Calculated properties

TM predicts that a (10-10)-oriented surface of Ru5W (P-62m) (d_slab = 4.1 Å) has a calculated band gap of 0.00 eV.

HSE06 hybrid DFT gives TbPo (Fm-3m) a calculated band gap of 0.00 eV.

r2SCAN meta-GGA predicts that In2S3 (P21/m) has a calculated band gap of 1.76 eV. Experimentally, In2S3 (β, I41/amd) has a band gap of 2.1 eV (indirect).

HSE06 hybrid DFT predicts that a (110)-oriented surface of GaNi4Pt4 (I4/mmm) (d_slab = 11.1 Å) has a calculated band gap of 0.00 eV.

HSE06 hybrid DFT gives a (11-20)-oriented surface of BeRb4P2 (R-3m) (d_slab = 5.7 Å) a calculated band gap of 0.89 eV.

HSE06 hybrid DFT gives a (10-10)-oriented surface of MnSrCs2Br6 (P-3m1) (d_slab = 20.0 Å) a calculated band gap of 4.57 eV.

HSE12s gives a (010)-oriented surface of Na2CsF3 (Immm) (d_slab = 6.9 Å) a calculated band gap of 6.79 eV.

DFT (PBEsol) gives AlCo6Fe5 (Immm) a calculated band gap of 0.00 eV.

PBEsol+DMFT predicts that a (100)-oriented surface of MoTaO4 (Cmmm) (d_slab = 6.9 Å) has a calculated band gap of 0.00 eV.

r2SCAN+rVV10 predicts that a (101)-oriented surface of Ga2Ni4Sr (I4/mcm) (d_slab = 5.2 Å) has a calculated band gap of 0.00 eV.

HSE06 hybrid DFT gives PtNi2Co8 (C2/m) a calculated band gap of 0.00 eV.

MVS predicts that a (110)-oriented surface of Zn4Pd2Ba3 (C2/m) (d_slab = 8.3 Å) has a calculated band gap of 0.00 eV.

HSE06 hybrid DFT predicts that a (001)-oriented surface of Pd4As (P-42_1c) (d_slab = 8.5 Å) has a calculated band gap of 0.00 eV.

HSE06 hybrid DFT gives YRhGa (Pnma) a calculated band gap of 0.00 eV.

r2SCAN+D3(BJ) gives bismuth selenide chloride (Pnma) a calculated band gap of 1.97 eV.

PBEsol+D3(BJ) predicts that a two-dimensional crystal of silicon ditelluride (P2_1/c) (1L) has a calculated band gap of 1.55 eV.

HSE12s gives the (101) surface of W3RuIr2 (P4/mmm) (5.4 Å film) a calculated band gap of 0.00 eV.

DFT (PBEsol) gives Al6As5N (P31m) a calculated band gap of 0.69 eV.

HSEsol predicts that the (101) surface of Zr5AlPb2 (I4/mcm) (12.3 Å film) has a calculated band gap of 0.00 eV.

HSE06 hybrid DFT predicts that a (10-10)-oriented surface of RhKSe2 (P-3m1) (d_slab = 9.9 Å) has a calculated band gap of 1.22 eV.

HSE06 hybrid DFT gives In2GaAs2Sb (I-4m2) a calculated band gap of 0.24 eV.

DFT (PBEsol) gives a (11-20)-oriented surface of BiHgAs (P3m1) (d_slab = 6.1 Å) a calculated band gap of 0.00 eV.

r2SCAN meta-GGA predicts that a (001)-oriented surface of Ni5Pt6Mo (Immm) (d_slab = 11.4 Å) has a calculated band gap of 0.00 eV.

HSE06 hybrid DFT gives a (100)-oriented surface of AuAgCs2Cl6 (I4/mmm) (d_slab = 10.8 Å) a calculated band gap of 2.23 eV.